Simulation summary

Crystal, Symmetry, Case, Functional, Remark, Si-29 contact hyperfine constant [MHz], Axial spin-dipolar term b of the ²⁹Si A-tensor (A∥ = a_iso + 2b) [MHz]
4H-SiC, P63mc, "interstitial C, 4H polytype, charge +1, spin 1/2, about C1 symmetry, nucleus: Si with 4 C at 1.83 to 1.87 Å, 1.83 Å from the atom with the most spin", PBEsol on HSE06 geometries, the isotropic part lacks core polarization, -22.4, -2.99
diamond cubic Si, Fd-3m, "interstitial Cr, charge +1, spin 5/2, about Td symmetry, nucleus: Si with 4 Si at 2.33 to 2.35 Å, 4.8 Å from the atom with the most spin, mean of 4 alike", DD-PBE0 on HSE06 geometries, the isotropic part lacks core polarization, -3.55, -0.34
α-quartz SiO2, P3_221, "nitrogen atom occupying an oxygen lattice site (NO), charge +1, spin 1, about C1 symmetry, nucleus: Si with 3 O at 1.58 to 1.59 Å and 1 N at 1.80 Å, 1.8 Å from the atom with the most spin", DD-PBE0 on HSE06 geometries, "HSE06, which gave the structure, may spread the hole too far; the isotropic part lacks core polarization", 24.4, -0.67
β-Si3N4, P6_3/m, "carbon–boron defect pair (CSi–BSi), charge 0, spin 1/2, about C1 symmetry, nucleus: Si with 4 N at 1.72 to 1.73 Å, 1.72 Å from the atom with the most spin, the higher in isotropic coupling's size of 2 such", r2SCAN on HSE06 geometries, the isotropic part lacks core polarization, 32.5, 0.47